According to DFT (PBEsol), the perovskite phase of SrTiO3 (commensurate (001) film on SrVO3, space group I4cm, indexed on the pseudocubic cell with a ≤ b) (remark: not checked against measurements; omits the quantum motion that keeps real SrTiO3 non-polar) has a site-averaged Ti polar displacement δa of 0.000 Å, an average polar shift of Ti in the b direction of 0.000 Å and a mean polar displacement Δ_Ti along c of 0.116 Å.

According to DFT (PBEsol), the Mn solute atom at the (100) surface of cubic Cu [#225] (surface: vicinal (9 -1 1), unreconstructed, step direction: [011], terrace width: 11.4 Å, line density: 1 Mn per 7.6 Å of step, site: terrace center, top layer, substituting Cu) has a height relative to the unrelaxed terrace of 0.12 Å and a shortest Mn-Cu interatomic distance of 2.56 Å.

According to r2SCAN+rVV10, polar orthorhombic (Pca21) ZrO2 with Mg on 3.12% of the cation sites and compensating vacancies on 1.56% of the O sites ((111) film at 0% biaxial strain, one quasi-random Zr31MgO63 cell, uniform polarization reversal through the tetragonal structure) has a mean distance moved by the anions relative to the cations of 0.536 Å and an effective charge per anion over the polarization reversal path of -1.97 e.

At the r2SCAN meta-GGA level, a defect pair of a fluorine-for-oxygen substitution and the hydrogen interstitial in theta-Al2O3 [#12] (charge 0, at a 3-fold site of O, C1 symmetry, local vibrational mode: the 3rd highest of 3, a bend or wag of H across its bonds to Al and Al) shows a fraction of the mode's kinetic energy localized on the defect's H atom of 0.93.

According to a collision-limit estimate on ωB97M(2)//PBE0-D3(BJ), the gas-phase reaction Ni(CO)3(PH3) → Ni(CO)3 + PH3 (remark: not checked against measurements) has a log₁₀ of the upper-bound high-pressure-limit rate coefficient in s⁻¹ at 200 °C of 2.5, a log₁₀ of the upper-bound high-pressure-limit rate coefficient in s⁻¹ at 300 °C of 5.1 and a log₁₀ of the upper-bound high-pressure-limit rate coefficient in s⁻¹ at 400 °C of 7.0.

According to r2SCAN on r2SCAN+rVV10 geometries, a surface Ti atom (bonded to 3 O, and to N of the adsorbate; 0.6 Å above the adsorbate-free surface's top heavy atom) beside adsorbed atomic N on (111) face of TiN with a full O adlayer, one-third H-capped, occupying the positions of the missing next N layer (surface coverage 1.08 nm⁻²) (remark: an idealized termination; a bond of the surface opens) has a ground-state partial charge on Ti from Bader analysis of 2.16 e and a net Bader charge of the core-ionized titanium atom, core-hole charge included of 1.83 e.

According to scalar-relativistic r2SCAN, an isolated neutral Se–Rb atom pair (lowest state found, impact parameter b = 0, vs. Ecm) (remark: not checked against measurements) has a minimum approach distance at an energy of 1000 eV of 0.619 Å and a minimum approach distance at an energy of 3000 eV of 0.4344 Å.

According to LAK on r2SCAN geometries, an O atom (bonded to 2 In and 2 Zn at 1.96 to 2.21 Å) in a-In–Ga–Zn–O with cation ratio In:Ga:Zn = 4:2:3 (defect-free, melt-quenched sample 4) (remark: such values missed their lab check; a learned potential made the glass) has a ¹⁷O quadrupole coupling constant (C_Q) of 2.50 MHz.

At the r2SCAN+rVV10 level, the reaction Si-O + H2O → Si-OH + H-O of one molecule with one Si-O bond in borosilicate glass with an atomic ratio B:Si = 4:15 (modeled as Si30B8O72) (at one 1.63 Å bond picked for a low transition state and for a low product, with the attacked Si bonded to 4 O, and the leaving O to 1 B and 1 Si at an angle of 137° to the bond) (remark: this method missed its lab check on reaction energies; the glass is a bond-switching model) shows a reaction energy relative to the gas-phase molecule and the pristine glass (negative = exothermic) of -0.83 eV.

At the transition-state theory on rev-vdW-DF2//r2SCAN+rVV10 (no better than guessing on published processes) level, the initial uptake of RuO4 after the inhibitor pivalic acid (100 Pa; a layer with a one-molecule gap in each cell wherever it stays) on adsorbate-free Cu(111) against model SiOCH (methylated a-SiO2, 2.8 Si-bound CH3 and 1.4 OH per square nanometre) (partial pressure of the precursor: 10 Pa) (remark: this method missed its lab check on sticking probabilities; first steps on ideal surfaces, not a film's selectivity; one patch of a glass that a learned potential made; the slab may have a lower form; this approach missed its lab check on selectivity; uptake on Cu(111) is rough; uptake on SiOCH may be too low) shows a log10 of the Cu(111)/SiOCH uptake rate ratio at 150 °C of 13.8, a log10 of the Cu(111)/SiOCH uptake rate ratio at 250 °C of 11.9 and a log10 of the Cu(111)/SiOCH uptake rate ratio at 350 °C of 10.6.

According to r2SCAN+rVV10, a C atom (in C9H17HfN2O3; bonded to 3 H and N; one of 4 alike) of the adsorbed product of the step O-Hf(C5H5)(NMe2)2* + O3 → O-Hf(NMe2)2(C5H5O3)* (earlier: HfCp(NMe2)3 binds at O-H and loses NMe2 as HNMe2) on hydroxylated monoclinic HfO2(-111), with 2.3 terminal OH and 2.3 bridging OH per nm² (coverage 0.76 per nm²) (remark: the product may have lower forms) has a C–H bond length of 1.09 Å, a C–N bond length of 1.48 Å and a height along the surface normal, measured from the adsorbate-free slab's topmost heavy atom of 1.2 Å.

At the LAK on r2SCAN geometries level, an O atom (bonded to 2 In and 2 Ga; to 2 In and 1 Ga without the defect; 3.79 Å from the defect) at interstitial H (charge -1; as a hydroxyl; nearest metals Ga at 2.3 Å, Ga at 2.5 Å, In at 2.7 Å, Ga at 2.9 Å and In at 3.1 Å) in amorphous In-Ga oxide (In:Ga = 1:2) (remark: such values missed their lab check; a learned potential made the glass; metals trap two of the electrons, and in HSE06 such forms are almost never as stable as charge +1) shows a ¹⁷O quadrupole coupling constant (C_Q) of 1.60 MHz.

At the rev-vdW-DF2 level, a 2-atom Ru cluster adsorbed on Cl-passivated Si(100)-2×1, one Cl bonded to every dimer atom (lowest energy found, reactions with the surface allowed) (remark: the same calculation in r2SCAN+rVV10 missed its lab check; may include a change of the surface itself; an atom lies within the surface; it reacts with the surface, and a lower structure may well be missing) shows an energy per atom relative to the bulk metal of 1.62 eV and an energy released per atom on forming the adsorbed cluster from free gas-phase atoms (positive if exothermic) of 5.54 eV.

At the RPBE on PBEsol geometries level, P_Ru at the prismatic ⟨a⟩ edge dislocation in hexagonal Ru [#194] (Burgers vector b = 1/3⟨11-20⟩, dislocation line ∥ [0001], glide plane (1-100), defect spacing along the line 8.5 Å) (remark: the same calculation in r2SCAN missed its lab check in other metals) shows a segregation energy to the dislocation, sign chosen so that positive means attraction of 2.14 eV.

At the r2SCAN-D4/SMD//B3LYP-D4 level, the aqueous cleavage of the Si-O bond of SiH-O at a corner of the cage Si4O6, whose other corners bear H (a cluster model of hydrogen silsesquioxane) by acid hydrolysis with H3O⁺ (with 3 extra explicit water molecules and 1 M etchant, via an associative route) (remark: this method missed its lab check; the change with temperature is unreliable; probably too high, as the hydronium must stay beside the bond) shows a log10 of the Eyring rate constant per bond (s⁻¹) at 80 °C and 1 M etchant of 2.1 and a log10 of the Eyring rate constant per bond (s⁻¹) at 160 °C and 1 M etchant of 2.2.

According to r2SCAN+rVV10, the reaction CoCp2 → Co(C5H5)* + C5H5* (CoCp2 = bis(cyclopentadienyl)cobalt) at a full inhibitor layer of (dimethylamino)trimethylsilane (bound by SiMe3(NMe2) → SiC5H14N* + ½ H2; 2.0 per nm²), less one molecule per cell, on bare cobalt(0001) (slab cell with a surface area of 1.47 nm²) (remark: not checked against measurements; the inhibitors move aside, over an unknown barrier) has a reaction energy with the products still adsorbed, referenced to the separated reactants of -2.22 eV.

According to HSE06 + Boltzmann transport with a constant relaxation time, cubic LiRh2Ge [#225] (at the r2SCAN equilibrium geometry) (remark: the same calculation in r2SCAN missed its lab check on Hall coefficients for a constant mean free path) has an ordinary RH (295 K, B → 0) of 2.44 ×10⁻¹⁰ m³/C.

At the ωB97X-D3(BJ) level, gaseous Al(iBu)Cl2⁺ (doublet, cation of: dichloro(isobutyl)aluminium) shows a net atomic charge of aluminum in the Hirshfeld scheme of 0.57 e, a Hirshfeld charge on the isobutyl ligand of 0.62 e, a Hirshfeld charge on each Cl atom of -0.09 e, a Hirshfeld spin on Al of 0.13, a Hirshfeld spin population on the isobutyl ligand of 0.77 and a Hirshfeld spin population ρ_spin of each Cl of 0.06.

At the HSE06 hybrid DFT level, interstitial C near the interface of SiO2 on the polar faces of 4H-SiC (6.8 Å into the 4H-SiC from interface 1, the Si face, (0001), of 4H-SiC against SiO2, bonded to 1 C + 2 Si at charge +2, bonded to 1 C + 3 Si at charge -2) (remark: one site in one model; shallow levels aren't counted; a lower state of another sort isn't counted) shows a thermodynamically stable charge state with EF at the 4H-SiC valence band maximum of 2 e and a q at EF = E_CBM (4H-SiC) of -2 e.

According to binary-encounter-Bethe (BEB) theory on Hartree-Fock orbitals with an ωB97M-V threshold, gaseous Co(PF3)3 (name: tris(trifluorophosphine)cobalt) (remark: not checked against measurements; Hartree-Fock's electronic state may differ from DFT's) has a 70 eV total electron ionisation (EI) cross-section of 15.8 Å², a 100 eV total electron ionisation (EI) cross-section of 17.2 Å², a 200 eV total electron ionisation (EI) cross-section of 16.2 Å², a 500 eV total electron ionisation (EI) cross-section of 10.9 Å² and a 1000 eV total electron ionisation (EI) cross-section of 7.03 Å².

According to RPBE//r2SCAN+rVV10, the reaction OH* + N2H4 → NHNH2* + H2O (surface group's replacement) on amorphous InGaZnO4 with 6.9 × 10¹⁴ OH groups/cm² (lateral cell size 1.16 nm²) (remark: not checked against measurements; a higher saddle may lie on the way; one patch of a glass that a learned potential made; the barrier may be largely the molecule's release from another site) has an intrinsic activation energy (adsorbed state to transition state) of 0.87 eV, a ΔETS (vs. separated reactants) of 0.69 eV, an E(TS) − E(adsorbed products) of 0.78 eV and an overall activation energy (maximum energy increase from any state to any later state, including desorption) of 0.87 eV.

According to r2SCAN+rVV10//rev-vdW-DF2, the bond-breaking step that turns adsorbed SiFN(CH3)2 into adsorbed SiN(CH3)2 plus fluorine adatom on Ni/Si-terminated NiSi(111) (remark: the same calculation in rev-vdW-DF2 missed its lab check; the surface itself rearranges) has a forward barrier Ea,fwd, referenced to the adsorbed reactant of 1.06 eV.

At the PBE0-D3(BJ) level, the gas-phase reaction Rh(EtCp)(chd) → Rh(cyclo[CH2CHCHCHCHCH]) + cyclo[C(CH2CH3)CHCH2CHCH] (chd: 1,3-cyclohexadiene) (remark: the same calculation in ωB97M-V missed its lab check on main-group barriers; the saddle lies below the separated products; a bond opens before this saddle, over an unknown barrier) shows a single-step activation enthalpy at 298 K of 280.9 kJ/mol and an entropy change on activation at 298 K and 1 bar, one step of 0 J/(mol K).

According to a mean-field microkinetic model on optB88-vdW//rev-vdW-DF2 (worse than guessing on published processes), thermal ALD of RuAl on Al-terminated RuAl(100) from RuCp2, then Al(CH3)3, then H2 (doses: 10 Pa for 2 s then 100 Pa for 10 s then 100 Pa for 10 s, with 5 s purges) (remark: this model missed its lab check; the model has no sink for the precursor's carbon, so any that stays limits growth; the cycles deposit an excess of the co-reactant's metal, with solid C favoured; the co-reactant alone keeps depositing its own metal) has a net areal density of Al atoms added per cycle at 400 °C of 2.8 atoms/nm² and a net areal density of Ru atoms added per cycle at 400 °C of 0.010 atoms/nm².

At the r2SCAN+rVV10 level, a free-standing (-101) slab of monoclinic (P21/c) Hf0.5Zr0.5O2 with 8 cation layers (ordered in alternate Hf and Zr planes, surface peroxide formed by adding 1 O per face to a 35 Å² cell) (remark: not checked against measurements) shows an effective CN in cation plane 1, counted from the surface of higher vacuum energy of 5.6, an effective CN in cation plane 2, counted from the surface of higher vacuum energy of 6.8, an effective CN in cation plane 3, counted from the surface of higher vacuum energy of 6.7, an effective CN in cation plane 4, counted from the surface of higher vacuum energy of 6.7, an effective CN in cation plane 5, counted from the surface of higher vacuum energy of 6.7 and an effective CN in cation plane 6, counted from the surface of higher vacuum energy of 6.7.

According to r2SCAN+rVV10, Ir grown pseudomorphically on Rh(111) has a lattice misfit of the film to the substrate, relative to the film's own fcc (111) (positive = film under tensile strain) of -1.2 %.

According to rev-vdW-DF2//PBE0-D3(BJ), the gas-phase reaction Al(CH3O)I2 → AlHI2 + HCHO (remark: not checked against measurements) has a ΔH_rxn at 298 K of 203.5 kJ/mol.

At the PBE0-D3(BJ)//ωB97X-D3(BJ) level, the gas-phase ion-pair formation e⁻ + LaCl3(OMe2) → LaCl2(OMe2)⁺ + Cl⁻ + e⁻ (remark: not checked against measurements) shows a thermochemical threshold at 0 K of 7.03 eV.

At the r2SCAN with HSE06 band edges level, a rhenium-for-silicon substitution in α-Si3N4 (Wyckoff position 6c, coordinated by 4 N at an average distance of 1.74 Å, most favourable growth conditions, Δμ_Re = 0 eV and Δμ_Si = -1.6 eV relative to the elemental phases) (remark: not checked against measurements) shows a ΔEf(q = +2) with the Fermi energy at the VBM of 0.90 eV, a ΔEf(q = +1) with the Fermi energy at the VBM of 1.63 eV, a ΔEf(q = 0) with the Fermi energy at the VBM of 4.25 eV, a ΔEf(q = -1) with the Fermi energy at the VBM of 7.96 eV, a ΔEf(q = -2) with the Fermi energy at the VBM of 13.62 eV and a formation energy (EF = Eg/2) of 4.25 eV.

At the CCSD(T)//PBE0-D3(BJ) level, the gas-phase reaction InMe3(C2H4) → InMe3 + C2H4 (remark: a ligand is only loosely held) shows a DH_298 (bond dissociation enthalpy) of 26.6 kJ/mol.

According to r2SCAN meta-GGA, a free-standing 1.23 nm diameter [2-1-10] nanowire of Os [P63/mmc] (23 atoms per repeat, 300 K, current along the wire) (remark: not checked against measurements; magnetic here, unlike the bulk, perhaps spuriously; functionals differ widely on its moments; its moments gain little, and may vanish with more k-points) has a ballistic conductance for a Fermi level shift of -0.2 eV of 21.5 G₀, a ballistic conductance for a Fermi level shift of -0.1 eV of 21.1 G₀, a ballistic conductance for a Fermi level shift of +0.1 eV of 19.8 G₀ and a ballistic conductance for a Fermi level shift of +0.2 eV of 20.2 G₀.

At the harmonic transition-state theory on RPBE//rev-vdW-DF2 level, the bond-breaking step that turns adsorbed SiHI2 into adsorbed SiI2 plus hydrogen adatom on Co/Si-terminated CoSi(100) shows a base-10 logarithm of the forward reaction rate constant in s⁻¹ at 200 °C of 12.9, a base-10 logarithm of the forward reaction rate constant in s⁻¹ at 300 °C of 12.9, a base-10 logarithm of the forward reaction rate constant in s⁻¹ at 400 °C of 13.0 and a log10 of the reverse rate constant in s⁻¹ at 300 °C, per site at unit coverages of 12.5.